Crystal, Space group, Case, Method, Remark, Defect formation energy [eV]
PbFe2P4O14, P-1, "neutral O vacancy (site 5 of 7), 42-atom cell, from the pure elements", DFT (LDA), not the ground state; doubtful: it includes the strain energy of another functional's geometry, 4.48
trigonal Cu1 Pd1 Sn2, "P-3m1, no. 164", "Sn_Pd[0], 36-atom supercell, elemental reference states", r2SCAN+SOC, doubtful: it includes the strain energy of another functional's geometry, 1.98
tetragonal C2 Cr2 Mo1 Nb1, "P4mm, no. 99", "H_i[0], 24-atom supercell, elemental reference states", DFT-PBEsol, -, 0.00
monoclinic Ge1 Si3 Ti4, "P2/m, no. 10", "Ti_Si[0] (site 3 of 3), 32-atom supercell, elemental reference states", r2SCAN+D3(BJ)-ATM, -, 0.59
trigonal Cd1 Pb2 Se1 Te2, "P3m1, no. 156", "V_Te[0] (next to 3 Cd and 3 Pb), 24-atom supercell, elemental reference states", DFT-r2SCAN, -, 2.13
Pb3CdSn2Te6, Pm, "neutral Sn vacancy (site 2 of 2), 24-atom cell, from the pure elements", DFT-PBEsol, -, 1.26
monoclinic Fe1 P1 Se1, "P2_1/c, no. 14", "V_Fe[0], 48-atom supercell, elemental reference states", DFT-HSE06, -, 2.56
trigonal N5 Nb3 Ta1 V1, "P3m1, no. 156", "Vac_N[0] (site 4 of 5), 40-atom supercell, elemental reference states", PET-OMAD-S (machine-learned potential), -, 3.95
La2RhNi8Al, Cmmm, "neutral La vacancy, 36-atom cell, from the pure elements", DFT-HSE06, doubtful: it includes the strain energy of another functional's geometry, 5.09
trigonal Mo2 S7 Ta2 Te1, "P3m1, no. 156", "V_Mo[0] (site 2 of 2), 36-atom supercell, elemental reference states", PET-OMat-S (machine-learned potential), doubtful: it includes the strain energy of another functional's geometry, 6.03
Bi3SbS3Te3, Cm, "neutral Cu interstitial, 30-atom cell, from the pure elements", r2SCAN+D3(BJ), -, 1.18
hexagonal Au1 Pt1, "P6_3/mmc, no. 194", "V_Pt[0], 48-atom host supercell, Pt-rich regime", vdW-DF3-opt2, doubtful: it includes the strain energy of another functional's geometry, 1.31
orthorhombic Ag1 Al2 Cu2 Pt3, "Pmmm, no. 47", "V_Al[0], 32-atom supercell, elemental reference states", DFT-HSE06, doubtful: it includes the strain energy of another functional's geometry, 2.39
orthorhombic Fe1 Mn1 Ni4 Pt2, "Pmm2, no. 25", "V_Ni[0] (site 4 of 4), 32-atom supercell, elemental reference states", DFT-r2SCAN, -, 1.95
monoclinic As1 Bi1 Te2 Y4, "P2/m, no. 10", "V_Bi[0], 32-atom supercell, elemental reference states", vdW-DF-cx, doubtful: it includes the strain energy of another functional's geometry, 3.02
hexagonal Au1 Si1 Sr1, "P6_3/mmc, no. 194", "Si_Au[0], 24-atom supercell, elemental reference states", PET-OMat-S (machine-learned potential), -, 0.34